Formula, Space group, Case, Method, Remark, Result, observed
orthorhombic Ba1 Cu4 Se3, No. 63, -, SevenNet-0 (machine-learned potential), -, "shear modulus (VRH average) 17.00 GPa; isotropic Young's modulus in the Voigt–Reuss–Hill (VRH) scheme 45.83 GPa; νH 0.348; speed of sound (longitudinal, polycrystalline) 3.375 km s⁻¹; S-wave velocity of the polycrystalline material 1.631 km s⁻¹; θD from the mean sound velocity 199.7 K", -
tetragonal Cr1 Mo1 V2, No. 123, fixed V2CrMn cell, PET-OMat-S (machine-learned potential), -, shear modulus (VRH average) 78.21 GPa; isotropic Young's modulus in the Voigt–Reuss–Hill (VRH) scheme 218.1 GPa; elastic tensor component C11 439.8 GPa; elastic tensor component C12 328.3 GPa; elastic tensor component C13 257.4 GPa; elastic tensor component C33 534.4 GPa, -
triclinic Se3 Sr2, No. 2, -, r2SCAN meta-GGA, -, "shear modulus (VRH average) 17.37 GPa; isotropic Young's modulus in the Voigt–Reuss–Hill (VRH) scheme 45.77 GPa; νH 0.318; speed of sound (longitudinal, polycrystalline) 3.787 km s⁻¹; S-wave velocity of the polycrystalline material 1.957 km s⁻¹", -
orthorhombic Ag2 Se2 Sn1 Te1, No. 36, -, MACE-MPA-0 (machine-learned potential), -, "shear modulus (VRH average) 9.72 GPa; isotropic Young's modulus in the Voigt–Reuss–Hill (VRH) scheme 26.80 GPa; νH 0.379; speed of sound (longitudinal, polycrystalline) 2.979 km s⁻¹; S-wave velocity of the polycrystalline material 1.315 km s⁻¹; θD from the mean sound velocity 141.4 K", -
tetragonal Au2 Hg1 Mg3, No. 123, fixed Mg3IrAu2 cell, PET-OMat-S (machine-learned potential), -, shear modulus (VRH average) 35.93 GPa; isotropic Young's modulus in the Voigt–Reuss–Hill (VRH) scheme 97.62 GPa; elastic tensor component C11 144.1 GPa; elastic tensor component C12 104.1 GPa; elastic tensor component C13 105.5 GPa; elastic tensor component C33 122.9 GPa, -
trigonal Al1 As3 Ga5 P3, No. 156, -, PET-OMAD-S (machine-learned potential), -, shear modulus (VRH average) 40.40 GPa; isotropic Young's modulus in the Voigt–Reuss–Hill (VRH) scheme 102.1 GPa; elastic tensor component C11 134.4 GPa; elastic tensor component C12 46.13 GPa; elastic tensor component C13 35.71 GPa; elastic tensor component C33 142.6 GPa, -
orthorhombic Al5 Cr6 Mn1, No. 65, -, MACE-MPA-0 (machine-learned potential), -, "shear modulus (VRH average) 65.34 GPa; isotropic Young's modulus in the Voigt–Reuss–Hill (VRH) scheme 163.0 GPa; νH 0.247; speed of sound (longitudinal, polycrystalline) 6.210 km s⁻¹; S-wave velocity of the polycrystalline material 3.599 km s⁻¹; θD from the mean sound velocity 496.2 K", -
tetragonal Au1 Ca1 Ga3, No. 107, -, PET-OMat-S (machine-learned potential), -, shear modulus (VRH average) 16.70 GPa; isotropic Young's modulus in the Voigt–Reuss–Hill (VRH) scheme 45.63 GPa; elastic tensor component C11 64.74 GPa; elastic tensor component C12 41.70 GPa; elastic tensor component C13 61.33 GPa; elastic tensor component C33 100.8 GPa, -
orthorhombic S1 Se1 Zr2, No. 39, -, PET-OMat-S (machine-learned potential), -, "shear modulus (VRH average) 29.95 GPa; isotropic Young's modulus in the Voigt–Reuss–Hill (VRH) scheme 79.54 GPa; highest Gamma-point phonon wavenumber of the calculated cell 309.6 cm⁻¹; total energy with respect to the Imma-ordered phase -6.472 meV/atom; νH 0.328; speed of sound (longitudinal, polycrystalline) 4.326 km s⁻¹", -
rhombohedral Ag2 Al1 Cu4, No. 160, -, EAM (force field), -, shear modulus (VRH average) 30.07 GPa; isotropic Young's modulus in the Voigt–Reuss–Hill (VRH) scheme 82.72 GPa; elastic tensor component C11 156.9 GPa; elastic tensor component C12 87.55 GPa; elastic tensor component C13 82.27 GPa; elastic tensor component C33 180.6 GPa, -
Pt3PdFe4, P4mm, -, PET-OMat-S (machine-learned potential), -, shear modulus (VRH average) 51.55 GPa; isotropic Young's modulus in the Voigt–Reuss–Hill (VRH) scheme 141.2 GPa; elastic tensor component C11 290.1 GPa; elastic tensor component C12 86.28 GPa; elastic tensor component C13 160.6 GPa; elastic tensor component C33 229.2 GPa, -
cubic Cu4 Ru1 Ta1, No. 216, -, SevenNet-l3i5 (machine-learned potential), -, shear modulus (VRH average) 43.20 GPa; isotropic Young's modulus in the Voigt–Reuss–Hill (VRH) scheme 122.6 GPa; elastic tensor component C11 346.0 GPa; elastic tensor component C12 207.7 GPa; elastic tensor component C44 31.23 GPa; νH 0.419, -
PbCdSnSe3, P3m1, -, DFT (PBEsol), -, shear modulus (VRH average) 23.86 GPa; isotropic Young's modulus in the Voigt–Reuss–Hill (VRH) scheme 63.18 GPa; elastic tensor component C11 90.70 GPa; elastic tensor component C12 43.11 GPa; elastic tensor component C13 47.39 GPa; elastic tensor component C33 80.77 GPa, -
tetragonal Pt4 Sc5 Si1, No. 123, -, PET-OMat-S (machine-learned potential), -, shear modulus (VRH average) 36.10 GPa; isotropic Young's modulus in the Voigt–Reuss–Hill (VRH) scheme 98.70 GPa; elastic tensor component C11 157.1 GPa; elastic tensor component C12 105.3 GPa; elastic tensor component C13 108.4 GPa; elastic tensor component C33 154.5 GPa, -
Y2ZnSb4, P-4m2, -, PET-MAD-S 1.6 (machine-learned potential), -, shear modulus (VRH average) 31.21 GPa; isotropic Young's modulus in the Voigt–Reuss–Hill (VRH) scheme 79.62 GPa; elastic tensor component C11 114.8 GPa; elastic tensor component C12 52.25 GPa; elastic tensor component C13 42.49 GPa; elastic tensor component C33 61.41 GPa, -
tetragonal Fe2 Pd1 Rh5, No. 139, -, MACE-MPA-0 (machine-learned potential), -, "shear modulus (VRH average) 115.4 GPa; isotropic Young's modulus in the Voigt–Reuss–Hill (VRH) scheme 294.7 GPa; highest Gamma-point phonon wavenumber of the calculated cell 251.1 cm⁻¹; νH 0.276; speed of sound (longitudinal, polycrystalline) 5.883 km s⁻¹; S-wave velocity of the polycrystalline material 3.270 km s⁻¹", -
AuNiS2, C2/c, -, MACE-MPA-0 (machine-learned potential), -, "shear modulus (VRH average) 23.05 GPa; isotropic Young's modulus in the Voigt–Reuss–Hill (VRH) scheme 62.53 GPa; νH 0.357; speed of sound (longitudinal, polycrystalline) 3.705 km s⁻¹; S-wave velocity of the polycrystalline material 1.749 km s⁻¹; θD from the mean sound velocity 225.2 K", -
triclinic C2H9N5S7, No. 2, -, rVV10, -, shear modulus (VRH average) 4.60 GPa; isotropic Young's modulus in the Voigt–Reuss–Hill (VRH) scheme 12.59 GPa; νH 0.368, -
monoclinic Al4 Gd1 O12 Y3, No. 6, -, SevenNet-0 (machine-learned potential), -, "shear modulus (VRH average) 97.41 GPa; isotropic Young's modulus in the Voigt–Reuss–Hill (VRH) scheme 248.5 GPa; νH 0.275; speed of sound (longitudinal, polycrystalline) 7.421 km s⁻¹; S-wave velocity of the polycrystalline material 4.132 km s⁻¹; θD from the mean sound velocity 624.9 K", -
Cu2HgSc2S5, Cm, -, MACE-MPA-0 (machine-learned potential), -, "shear modulus (VRH average) 12.83 GPa; isotropic Young's modulus in the Voigt–Reuss–Hill (VRH) scheme 35.82 GPa; νH 0.395; speed of sound (longitudinal, polycrystalline) 4.173 km s⁻¹; S-wave velocity of the polycrystalline material 1.736 km s⁻¹; θD from the mean sound velocity 207.0 K", -
La3AuO6, P2/m, -, SevenNet-0+D3(BJ) (machine-learned potential), -, "shear modulus (VRH average) 41.93 GPa; isotropic Young's modulus in the Voigt–Reuss–Hill (VRH) scheme 111.7 GPa; νH 0.332; speed of sound (longitudinal, polycrystalline) 4.665 km s⁻¹; S-wave velocity of the polycrystalline material 2.338 km s⁻¹; θD from the mean sound velocity 314.1 K", -
tetragonal Fe1 In5 Ni4, No. 123, -, MACE-MPA-0 (machine-learned potential), -, shear modulus (VRH average) 33.49 GPa; isotropic Young's modulus in the Voigt–Reuss–Hill (VRH) scheme 91.22 GPa; elastic tensor component C11 130.7 GPa; elastic tensor component C12 100.7 GPa; elastic tensor component C13 100.6 GPa; elastic tensor component C33 125.9 GPa, -
rhombohedral Co1 Pd5, No. 155, -, MEAM (force field), -, shear modulus (VRH average) 75.60 GPa; isotropic Young's modulus in the Voigt–Reuss–Hill (VRH) scheme 204.8 GPa; elastic tensor component C11 352.0 GPa; elastic tensor component C12 197.2 GPa; elastic tensor component C13 160.8 GPa; elastic tensor component C33 376.0 GPa, -
cubic aluminum, No. 223, -, EAM (force field), -, shear modulus (VRH average) 50.11 GPa; isotropic Young's modulus in the Voigt–Reuss–Hill (VRH) scheme 130.2 GPa; elastic tensor component C11 204.8 GPa; elastic tensor component C12 59.66 GPa; elastic tensor component C44 38.95 GPa; νH 0.299, "Al (Fm-3m): shear modulus = 25 GPa, Young's modulus = 70 GPa (thin rod); Al (fcc, Fm-3m): Poisson's ratio = 0.33"
Fe2Al3, P-3m1, -, MACE-MPA-0 (machine-learned potential), not the ground state, shear modulus (VRH average) 49.93 GPa; isotropic Young's modulus in the Voigt–Reuss–Hill (VRH) scheme 130.6 GPa; elastic tensor component C11 180.2 GPa; elastic tensor component C12 102.3 GPa; elastic tensor component C13 50.54 GPa; elastic tensor component C33 253.7 GPa, -
trigonal Cd3 Pb2 S6 Sn1, No. 156, -, DFT (PBEsol), -, shear modulus (VRH average) 31.15 GPa; isotropic Young's modulus in the Voigt–Reuss–Hill (VRH) scheme 81.56 GPa; elastic tensor component C11 108.9 GPa; elastic tensor component C12 49.89 GPa; elastic tensor component C13 54.72 GPa, -
hexagonal Al1 Fe3 Ge2, No. 191, -, PET-OMat-S (machine-learned potential), -, shear modulus (VRH average) 81.31 GPa; isotropic Young's modulus in the Voigt–Reuss–Hill (VRH) scheme 203.8 GPa; elastic tensor component C11 286.8 GPa; elastic tensor component C12 117.3 GPa; elastic tensor component C13 37.59 GPa; elastic tensor component C33 286.0 GPa, -
rock-salt RbCl, Fm-3m, -, SevenNet-0 (machine-learned potential), -, shear modulus (VRH average) 7.19 GPa; isotropic Young's modulus in the Voigt–Reuss–Hill (VRH) scheme 18.09 GPa; elastic tensor component C11 26.84 GPa; elastic tensor component C12 5.24 GPa; elastic tensor component C44 5.45 GPa; νH 0.258, "shear modulus = 7.61 GPa (rock salt, 298 K, Hill average from single-crystal stiffnesses, ultrasonic pulse), Young's modulus = 21 GPa (cubic, polycrystal, 293 K), C11 = 37.4 GPa (single crystal, 295.75 K, Brillouin scattering), C12 = 6.15 GPa (NaCl structure, single crystal, 298 K, adiabatic, ultrasonic), C44 = 4.7 GPa (rock salt, single crystal), Poisson's ratio = 0.29 (cubic, polycrystal, 293 K)"
delafossite copper scandium oxide, No. 166, -, DFT (PBEsol), -, shear modulus (VRH average) 45.96 GPa; isotropic Young's modulus in the Voigt–Reuss–Hill (VRH) scheme 125.0 GPa; elastic tensor component C11 216.7 GPa; elastic tensor component C12 72.22 GPa; elastic tensor component C13 108.6 GPa, -
Rb5CuO2Te, P4/mmm, -, r2SCAN meta-GGA, -, shear modulus (VRH average) 9.44 GPa; isotropic Young's modulus in the Voigt–Reuss–Hill (VRH) scheme 24.81 GPa; elastic tensor component C11 40.78 GPa; elastic tensor component C12 9.04 GPa; elastic tensor component C13 14.58 GPa, -
monoclinic Au8 Cd1 Zn2, No. 12, -, MACE-MPA-0 (machine-learned potential), -, "shear modulus (VRH average) 18.71 GPa; isotropic Young's modulus in the Voigt–Reuss–Hill (VRH) scheme 53.16 GPa; νH 0.421; speed of sound (longitudinal, polycrystalline) 2.972 km s⁻¹; S-wave velocity of the polycrystalline material 1.099 km s⁻¹; θD from the mean sound velocity 142.5 K", -
trigonal As1 N2 U2, No. 164, -, SevenNet-0 (machine-learned potential), -, shear modulus (VRH average) 51.91 GPa; isotropic Young's modulus in the Voigt–Reuss–Hill (VRH) scheme 137.3 GPa; elastic tensor component C11 195.9 GPa; elastic tensor component C12 99.49 GPa; elastic tensor component C13 88.70 GPa; elastic tensor component C33 212.1 GPa, -